Computed values

When Y3RuCu2 in P4/mmm is calculated with DFT-r2SCAN, the formation energy from the elements is -0.3 eV per atom.
When LaSc2Au4Al in R-3m is calculated with DFT-r2SCAN, the ρλ product along the least favorable axis is 35.3 ×10⁻¹⁶ Ω m².